Calculated properties

Task: estimate the r2SCAN+rVV10 result for C32H28Cl4CuN6O2 in P-1, triclinic.
Answer: number of 2p electrons per nitrogen atom in filled states 3.0, occupied N 2p band center relative to the valence band maximum -5.50 eV, number of 1s electrons per hydrogen atom in filled states 0.7, occupied H 1s band center relative to the valence band maximum -6.09 eV, number of 3d electrons per copper atom in filled states 9.3 and occupied Cu 3d band center relative to the valence band maximum -2.25 eV

Q: What does HSE06 give for Mn2FeTi3P6O24 in R3, rhombohedral?
A: The theoretical VBM–CBM gap is 1.1 eV.

Task: estimate the r2SCAN result for In4IrY in Cmcm, orthorhombic.
Answer: DOS(EF) (with SOC) 0.34 per eV per atom

Q: What does r2SCAN+U+rVV10 give for CrAg2RbCl8 in P-1, triclinic?
A: The m*_DOS (electrons) is 11 m_e, the effective density of states in the conduction band at 300 K is 9.1e+20 cm⁻³, the energy offset of the next same-spin conduction band is 0.12 eV, the hole effective mass mh* is 4.1 m_e, the hole DOS effective mass is 6.8 m_e and the Nv at 300 K is 4.4e+20 cm⁻³.

Task: estimate the r2SCAN shifted to the HSE06 gap result for AlAgSiS4 in I-4, tetragonal.
Answer: n(0) 2.22, optical permittivity ε_opt 4.93, refractive index n (λ = 589 nm) 2.30, double refraction at long wavelengths 0.048, Δn at 589 nm 0.050 and Abbe coefficient 22

Q: What does r2SCAN give for Sr2AuRhO6 in C2/m?
A: The V/N is 14 A^3/atom.

Task: estimate the r2SCAN+rVV10 result for vacancy-ordered double perovskite rubidium hexachlorohafnate.
Answer: distance between the nearest hafnium and chlorine atoms 2.45 Å and distance between the nearest rubidium and chlorine atoms 3.54 Å

Task: estimate the r2SCAN result for SnCuIrHf in F-43m, cubic.
Answer: distance between the nearest hafnium and copper atoms 2.79 Å and distance between the nearest iridium and tin atoms 2.79 Å